{"formula": "hexagonal Zr2AgZn6", "sg": "P6/mmm, #191", "case": "neutral Zr-on-Zn antisite, 27-atom cell, chemical potentials of the pure elements", "xc": "optB88-vdW", "remark": "doubtful: it includes the strain energy of another functional's geometry", "ΔE_f [eV]": 1.12}
{"formula": "orthorhombic Ag2SbBS4", "sg": "Pmn2_1, #31", "case": "neutral B-on-S antisite (site 1 of 3), 32-atom cell, chemical potentials of the pure elements", "xc": "r²SCAN+D3(BJ)", "ΔE_f [eV]": 3.63}
{"formula": "monoclinic ordered Hf0.5Ti0.5SSe", "sg": "C2/m, #12", "case": "neutral Ti-on-Hf antisite, 36-atom cell, chemical potentials of the pure elements", "xc": "r²SCAN+D3(BJ)", "ΔE_f [eV]": 0.89}
{"formula": "hexagonal Nb4ZnSnC2", "sg": "P-6m2, #187", "case": "neutral Sn-on-Nb antisite (site 1 of 2), 32-atom cell, chemical potentials of the pure elements", "xc": "HSE", "remark": "doubtful: it includes the strain energy of another functional's geometry", "ΔE_f [eV]": 4.88}
{"formula": "orthorhombic Pt3Pd13", "sg": "Amm2, #38", "case": "neutral Pd vacancy (site 6 of 7), platinum-rich, 32 atoms/cell", "xc": "SOGGA11", "remark": "doubtful: it includes the strain energy of another functional's geometry", "ΔE_f [eV]": 0.98}
{"formula": "YAgAl", "sg": "P-6m2", "case": "neutral Y vacancy (site 1 of 2), 36-atom cell, from the pure elements", "xc": "HSE", "remark": "doubtful: it includes the strain energy of another functional's geometry", "ΔE_f [eV]": 3.16}
{"formula": "rhombohedral HgB2SnO6", "sg": "R-3, #148", "case": "neutral B-on-Hg antisite, 40-atom cell, chemical potentials of the pure elements", "xc": "HSE", "remark": "doubtful: it includes the strain energy of another functional's geometry", "ΔE_f [eV]": 0.20}
{"formula": "tetragonal AgInGeO4", "sg": "I-4, #82", "case": "neutral interstitial O, 28-atom cell, chemical potentials of the pure elements", "xc": "SOGGA11", "remark": "doubtful: it includes the strain energy of another functional's geometry", "ΔE_f [eV]": 1.62}